TaLaGe (P4/nmm), Si substitutional on Ge, site fraction 1/8 | PBEsol | density of states within about 0.4 eV of the Fermi level: 0.728 states/eV per atom
Sn7Pd5 (I4mm), neutral Pd monovacancy (5-fold site), supercell size: 36 atoms | HSE06 | density of states within about 0.4 eV of the Fermi level: 0.306 states/eV per atom
ordered MoAs0.75P0.25 (Pm), Ni substitutional on As (site 1 of 3), site fraction 1/12 | r2SCAN | density of states within about 0.4 eV of the Fermi level: 0.589 states/eV per atom
Ag5Cu2 (C2/m), neutral Cu vacancy, 35-atom cell | r2SCAN | density of states within about 0.4 eV of the Fermi level: 0.277 states/eV per atom
Ca4RhAg3 (R-3m), Pd substituting for Rh, 1 in 4 | PBEsol | density of states within about 0.4 eV of the Fermi level: 0.517 states/eV per atom
Al4Au2Sc3 (C2/m) | r2SCAN-L | density of states within about 0.4 eV of the Fermi level: 0.567 states/eV per atom
Pd2La2PAsO2 (P4mm), neutral La monovacancy (site 1 of 2), supercell size: 32 atoms | HSE06 | density of states within about 0.4 eV of the Fermi level: 0.258 states/eV per atom
ZnHf2C (R-3m), neutral C monovacancy, supercell size: 28 atoms | r2SCAN | density of states within about 0.4 eV of the Fermi level: 0.438 states/eV per atom